| Crystal | System | Functional | Remark | Lower limit of log10 of the uptake rate on nitrided Si over that on SiO2 (150 °C) | Lower limit of log10 of the uptake rate on nitrided Si over that on SiO2 (250 °C) | Lower limit of log10 of the uptake rate on nitrided Si over that on SiO2 (350 °C) | Upper limit of log10 of the uptake rate on nitrided Si over that on SiO2 (150 °C) | Upper limit of log10 of the uptake rate on nitrided Si over that on SiO2 (250 °C) | Upper limit of log10 of the uptake rate on nitrided Si over that on SiO2 (350 °C) |
|---|---|---|---|---|---|---|---|---|---|
| Si(100)-(2×1), with one NH2 and one H on each dimer, and every NH2 on the same side of the row versus amorphous SiO2 with 4.1 OH per nm² | initial uptake of tricarbonyl(trimethylenemethane)ruthenium with no inhibitor, p_precursor = 10 Pa | transition-state theory on ωB97M-V//r2SCAN+rVV10 (no better than guessing on published processes) | r2SCAN+rVV10 missed its lab check on sticking probabilities; first steps on ideal surfaces, not a film's selectivity; one patch of a glass that a learned potential made; the limits are for a further step that takes 1 s or no time; the reference surface relaxed to a lower form; the slab has a lower form; this approach missed its lab check on selectivity | -10.7 | -7.8 | -7.1 | -8.0 | -5.5 | -2.5 |